Ag$_{2}$CuSn (Pmn2$_{1}$) by r2SCAN meta-GGA → cell volume per atom 17.3 Å3/atom
Al$_{3}$As$_{2}$Sb (Imm2) by rev-vdW-DF2 → cell volume per atom 25.6 Å3/atom